Calculated properties

a-InGaZnO (In:Ga:Zn = 1:3:2), nearest metal to an H on metal at interstitial H (charge -1) by LAK ΔSCF on r2SCAN geometries (remark: not checked against measurements; a learned potential made the glass; some sites aren't minima in HSE06; some sites include a lasting rearrangement of the glass; most sites probably have a lower form) => scatter (1σ) of the core-level Zn 2p binding-energy shift (over 14 sites where that is Zn) 0.23 eV